DFT results

r²SCAN on r²SCAN+rVV10 geometries run on pristine platinum (111) substrate, intact adsorbed AsH3, adsorption density 0.94 nm⁻² (remark: at best metastable, as a reacted form is lower) finished: work function after adsorption = 4.79 eV
r²SCAN on r²SCAN+rVV10 geometries run on pristine molybdenum (110) substrate, reacted WCl6 (split into Cl2W (on Mo) and 4 × Cl (on Mo)), adsorption density 0.89 nm⁻² (remark: other products may be lower) finished: work function after adsorption = 4.71 eV
r²SCAN on r²SCAN+rVV10 geometries run on Si-terminated bare CoSi₂(111) surface (outermost trilayer Si-Co-Si), reacted WOCl4 (split into Cl2OW (on Co and Si), Cl (on Si) and Cl (on Co and Si)), adsorption density 0.91 nm⁻² (remark: other products may be lower) finished: work function after adsorption = 5.41 eV
r²SCAN on r²SCAN+rVV10 geometries run on bare, unpassivated (100) TiN, adsorbed product of the step Si2Cl6 → SiCl3* + SiCl3* (SiCl3 = trichlorosilyl), adsorption density 0.86 nm⁻² (remark: the product may have lower forms) finished: work function after adsorption = 4.51 eV
r²SCAN on r²SCAN+rVV10 geometries run on bare Ir(111), adsorbed product of the step C5H5* → C5H4* + H* (earlier: Cp is adsorbed alone), coverage 0.98 per nm² (remark: the product may have lower forms) finished: work function after adsorption = 4.61 eV
r²SCAN on r²SCAN+rVV10 geometries run on pristine cobalt (0001) substrate, reacted SiMe3(NHSiMe3) (split into C5H16NSi2 (on Co) and CH3 (on Co)), adsorption density 0.68 nm⁻² (remark: other products may be lower) finished: work function after adsorption = 4.31 eV
r²SCAN on r²SCAN+rVV10 geometries run on clean C54 TiSi₂(001) surface, reacted Br2 (split into 2 × Br (on Ti)), adsorption density 0.64 nm⁻² (remark: the thin slab distorts; the surface is metastable, as it has a lower form; other products may be lower) finished: work function after adsorption = 4.41 eV
r²SCAN on r²SCAN+rVV10 geometries run on pristine silver (111) substrate, adsorbed product of the step H2O → OH* + H* (H2O dissociates at a bond to H), adsorption density 0.87 nm⁻² (remark: the product may have lower forms) finished: work function after adsorption = 4.28 eV